* InGaZnO4 (R3m) with Be on 11.1% of the Zn sites (1.4×10²¹ cm⁻³), crystal with Ga and Zn in separate layers, periodic array of neutral dopants, at the undoped r2SCAN lattice: DFT (r2SCAN) (remark: not checked against measurements) mean stress-free linear lattice strain -0.466 %, (c − c₀)/c₀ expected on cell optimisation -0.841 %, stress-free strain perpendicular to c -0.279 %, lattice strain Δa/a_0 normalised by the number of dopant atoms per unit volume -3.42 Å^3, theoretical shift in band-gap energy when only the dopants' lattice strain is included 0.063 eV
* non-crystalline Si₃N₄ with 4.3 surface NH₂ and 4.3 surface NH per square nanometer, reaction [C4H10N]H* + Hf(NMe2)4 → [C4H10N]Hf(NMe2)3* + HNMe2 (Hf(NMe2)4 = tetrakis(dimethylamido)hafnium) at a full inhibitor layer of butylamine (bound by BuNH2 → C4H11N*; 1.7 per nm²), 1.16 nm² periodic slab model: r²SCAN+rVV10 (remark: an unconfirmed saddle; one patch of a glass that a learned potential made; other bonds change too; the slab has a lower form) Bader charge of the reacting H atom at the transition state 0.47 e, Bader charge of the reacting Hf atom at the transition state 2.46 e
* o-phase Hf₀.₅Zr₀.₅O₂(100) on an amorphous SiO₂ layer, O atom (bonded to 2 Si at 1.61 to 1.62 Å with an angle of 144°; 5.9 Å into the amorphous SiO2 from the interface) in a stack: hybrid DFT (HSE06) (remark: one small model of the interface; the alloy is an ordered stand-in) ground-state intrinsic atomic orbital charge q_IAO of O -0.92 e
* amorphous 1:1:4 indium-gallium-zinc oxide, Zn atom (bonded to 3 O and 2 H; to 4 O without the defect; 1.76 Å from the defect) at an O vacancy holding two H (charge 0; as two H on metals; the missing O was bonded to 4 Zn; nearest metals Zn at 1.9 Å, Zn at 2.0 Å, Zn at 2.1 Å, Zn at 2.1 Å and Zn at 3.7 Å): DFT (r2SCAN) (remark: not checked against measurements; a learned potential made the glass; includes a lasting rearrangement of the glass; with the core hole its sign may differ) initial-state Zn 1s core-level binding energy shift relative to the Zn average in the defect-free film 0.63 eV, defect-induced initial-state shift in the Zn 1s binding energy of the same atom 0.36 eV
* amorphous In-Zn mixed oxide with a molar In-to-Zn ratio of 2:1, 9 O atoms (those within 4 Å of the defect) at interstitial H (charge -1; as H on metal; nearest metals In at 1.8 Å, In at 2.1 Å, In at 2.7 Å, Zn at 3.1 Å and Zn at 3.4 Å): DFT (r2SCAN) (remark: not checked against measurements; a learned potential made the glass; usually not the lowest form at this charge; without the cell's charged background, about 0.2 eV higher per unit of positive charge) mean initial-state O 1s core-level shift (CLS) in binding energy vs. the same atoms without the defect -0.01 eV
* amorphous 5:1:3 indium-gallium-zinc oxide, In atom (bonded to 5 O; 2.57 Å from the defect) at interstitial H (charge +1; as a hydroxyl; nearest metals Zn at 2.3 Å, In at 2.6 Å, In at 2.7 Å, In at 2.8 Å and In at 2.9 Å): DFT (r2SCAN) (remark: not checked against measurements; a learned potential made the glass; without the cell's charged background, about 0.2 eV higher per unit of positive charge; with the core hole its sign may differ) initial-state In 1s core-level binding energy shift relative to the In average in the defect-free film -0.04 eV, defect-induced initial-state shift in the In 1s binding energy of the same atom 0.09 eV
* FeSi-type AlPd, cell and coordinates from the r²SCAN meta-GGA: r²SCAN with spin–orbit coupling + Boltzmann transport with a constant relaxation time (remark: the same calculation in r2SCAN missed its lab check on Hall coefficients for a constant mean free path) ordinary low-field Hall coefficient R_H at 295 K (negative for electrons) 2.27 ×10⁻¹⁰ m³/C
* F on O's site in amorphous In-Ga-Zn oxide (In:Ga:Zn = 1:2:1), at an O site originally bonded to Ga at 1.86 Å, In at 2.06 Å, In at 2.16 Å, Fermi level at the conduction band minimum, against ½F2 and ½O2: HSE06 (relaxed in HSE06) (remark: a learned potential made the glass; not checked against measurements; one site in one model; may include the glass's own relaxation; the ion has left its site, so it's more like an interstitial near a neutral vacancy) formation energy of the defect in the -1 charge state -0.07 eV
* He + Mn system (two neutral atoms in free space), state: lowest found, energy reference: free atoms: scalar-relativistic Hartree-Fock (remark: not checked against measurements) energy relative to the separated atoms at R = 0.25 Å 754.3 eV, energy relative to the separated atoms at R = 0.3 Å 497.7 eV, energy relative to the separated atoms at R = 0.35 Å 339.7 eV, energy relative to the separated atoms at R = 0.4 Å 238.1 eV, energy relative to the separated atoms at R = 0.45 Å 172.4 eV, energy relative to the separated atoms at R = 0.5 Å 128.6 eV
* Hf(N(CH3)2)2(NH3) adsorbed on Hf/N-terminated HfN(100): rev-vdW-DF2 (remark: the program warned about an electronic state) net Bader charge of the adsorbate -0.30 e, Δφ on adsorption at 1.03 nm² per adsorbate -0.92 eV, highest-frequency harmonic mode of the adsorbate 3429 cm⁻¹
* reaction CrO(OH)(g) + e⁻ → CrO⁺(g) + OH(g) + 2e⁻: r²SCAN-D4//ωB97X-D3(BJ) (remark: not checked against measurements) 0 K thermochemical threshold energy 12.98 eV
* fluorinated α-Al₂O₃(0001) with 15.3 F/nm², ligand transfer F* + SiHCl(CH3)2 → Cl* + SiHF(CH3)2, which hands Cl to a top Al atom (originally bonded to 3 O and 3 F), in-plane supercell area: 1.37 nm2: r²SCAN+rVV10 (remark: not checked against measurements) energy of adsorption before the reaction step (negative if bound) -0.28 eV, E_rxn for the most stable form of the surface found, isolated reactants to isolated products 0.76 eV
* Ir(111)-(2×2) with 0.25 ML of O in fcc sites, Si atom (in H4NSi3; bonded to H and N, and to 2 Ir of the surface) of reacted trisilylamine (split into H4NSi3 (on Ir and O) and 5 × H (on Ir)), coverage 0.98 × 10¹⁴ cm⁻²: r²SCAN+rVV10 (remark: other products may be lower) d(Si–H) 1.48 Å, d(Si–N) 1.79 Å, min. Si-Ir bond length (to surface) 2.34 Å, largest Si(adsorbate)–Ir(surface) bond distance 2.35 Å, height relative to the topmost heavy atom of the surface before adsorption 0.7 Å
* chlorine substituting for oxygen in amorphous indium gallium oxide with In:Ga = 1:5, site: O, original bonds: O–Ga 1.84 Å, O–Ga 1.84 Å, O–Ga 1.92 Å: hybrid DFT (HSE06) (remark: a learned potential made the glass; not checked against measurements; one site in one model; includes a lasting rearrangement of the glass) (+1/−1) CTL below the CBM 0.06 eV
* molybdenum (Mo) (No. 229), sheared along [-1-11] on the (112) plane with hydrostatic pressure held at 4 GPa, remaining stresses relaxed, stress and strain referenced to the hydrostatically compressed crystal: DFT (r2SCAN) minimum Mo–Mo distance at maximum stress among atoms that are neighbors in the unstrained crystal 2.61 Å, d_max(Mo–Mo) at peak stress over the neighbour pairs of the undeformed lattice 3.40 Å
* SiGe (No. 216), recoiling Si atom, E_PKA = 18.8 eV, single run, coordination 4 Ge, 144-atom box, 0 K, recoil angle ≈3° to [100] and 53° to a PKA-to-neighbor bond vector, impact parameter b = 1.8 Å for Ge 4.2 Å ahead: r²SCAN molecular dynamics instantaneous KE of the primary recoil (t = 36.44 fs) 7.55 eV, instantaneous KE of the primary recoil (t = 55.5 fs) 0.19 eV, instantaneous KE of the primary recoil (t = 82.8 fs) 0.53 eV, instantaneous KE of the primary recoil (t = 122.29 fs) 0.98 eV, instantaneous KE of the primary recoil (t = 187.2 fs) 0.88 eV, instantaneous KE of the primary recoil (t = 277.9 fs) 0.65 eV